Calculated properties

C11H20N2Te3 (P1) by optPBE-vdW (remark: doubtful) → direction-averaged hole mass m_h (harmonic mean) 2.937 mₑ
CrSn2TaO8 (Immm) by r2SCAN+rVV10 (remark: doubtful) → direction-averaged hole mass m_h (harmonic mean) 3.403 mₑ
cubic double perovskite Sr2AlNbO6, uniaxial [111] strain of +2.4% by HSE06 (remark: doubtful: the result may have an error that comes from the set-up or the analysis) → direction-averaged hole mass m_h (harmonic mean) 1.150 mₑ
Na2HgSnSe4 (I-42m) by PBEsol (remark: doubtful) → direction-averaged hole mass m_h (harmonic mean) 0.668 mₑ
C10H12O8 (P-1), at p = 1.5 GPa by MGGAC (remark: doubtful) → direction-averaged hole mass m_h (harmonic mean) 4.944 mₑ
ordered PbS0.5Se0.5, two-dimensional crystal by PBEsol (remark: doubtful) → direction-averaged hole mass m_h (harmonic mean) 0.155 mₑ
ordered Sr0.8Ca0.2Te (R-3m) by r2SCAN → direction-averaged hole mass m_h (harmonic mean) 0.378 mₑ
NaCaHfNbO6 (F-43m) by mBJ (remark: doubtful) → direction-averaged hole mass m_h (harmonic mean) 1.820 mₑ
C26H12Se8 (P-1) by optB88-vdW → direction-averaged hole mass m_h (harmonic mean) 1.950 mₑ
LaGaN2 (P3121) by TASK → direction-averaged hole mass m_h (harmonic mean) 1.196 mₑ
ZnCoC4N4Se4 (I-4) by HSE06 → direction-averaged hole mass m_h (harmonic mean) 3.048 mₑ, maximum site-projected spin moment 2.513 μ_B
Sn2TiO4 (P42/mbc), (001) plane strained biaxially by +4.5%, remaining dimensions unchanged by PBEsol → direction-averaged hole mass m_h (harmonic mean) 0.891 mₑ, strain energy 25.38 meV per atom, direction-averaged in-plane stress σ_ip (positive for tension) 5.590 GPa
LiNbTe2 (P63/mmc) by PBEsol → direction-averaged hole mass m_h (harmonic mean) 0.882 mₑ, Hill shear modulus 36.64 GPa, Young's modulus (Voigt–Reuss–Hill average) 90.35 GPa, elastic modulus C11 115.8 GPa, elastic modulus C12 30.35 GPa
CsRbSb2O5 (P1), in the CsRbBi2O5 lattice by PBEsol (remark: doubtful) → direction-averaged hole mass m_h (harmonic mean) 3.433 mₑ
Pb3SeO6 (R-3) by PBEsol → direction-averaged hole mass m_h (harmonic mean) 0.968 mₑ, Hill shear modulus 26.55 GPa, Young's modulus (Voigt–Reuss–Hill average) 72.60 GPa, elastic modulus C11 128.7 GPa, elastic modulus C12 86.31 GPa
MgCN2 (R-3m), -1% uniaxial strain along [0001] by r2SCAN → direction-averaged hole mass m_h (harmonic mean) 1.163 mₑ, strain energy 1.246 meV per atom, uniaxial stress σ (positive in tension) -3.658 GPa
GaY3N4 (C2/m) by TASK → direction-averaged hole mass m_h (harmonic mean) 0.556 mₑ
orthorhombic antiperovskite Sr3SiO, (001) in-plane biaxial strain of -1.2% by r2SCAN → direction-averaged hole mass m_h (harmonic mean) 0.177 mₑ, strain energy 2.451 meV per atom, direction-averaged in-plane stress σ_ip (positive for tension) -1.222 GPa
Rb3TcO4 (I-42m), -1% uniaxial strain along [100] by PBEsol (remark: doubtful) → direction-averaged hole mass m_h (harmonic mean) 5.139 mₑ
BiOF (R-3m), +1.5% [1-100]/[0001] shear strain by HSE06+D3 (remark: doubtful) → direction-averaged hole mass m_h (harmonic mean) 1.630 mₑ
La6UO12 (R-3) by PBEsol+U+D3(BJ)-ATM → direction-averaged hole mass m_h (harmonic mean) 3.815 mₑ
Ca2CrO3I (P4/nmm) by LDA+U (remark: doubtful) → direction-averaged hole mass m_h (harmonic mean) 2.825 mₑ
C6H10Br2N2Pt (P21/c) by r2SCAN+D3(BJ) → direction-averaged hole mass m_h (harmonic mean) 4.495 mₑ
Sr3Al2O6 (I4/mmm), +2.4% biaxial strain in the (100) plane by PBEsol+D3(BJ) → direction-averaged hole mass m_h (harmonic mean) 1.077 mₑ